First-principles data

Sr2IrVO6 [I4/m] / r2SCAN+U / net magnetization 0.00 μB/atom